We ran r2SCAN on V₅B₆ (space group Pmma, no. 51) and found that its E_form is -0.9 eV atom⁻¹.
We ran r2SCAN on Ta₃Ni₂Si (space group Fd3̄m, no. 227) and found that its rms group velocity of electrons at the Fermi energy is 1.42 10⁵ m/s, its plasma frequency along the a axis is 1.55 eV, its b-axis plasma energy ħω_p is 1.55 eV and its plasma frequency ω_p along c is 1.55 eV.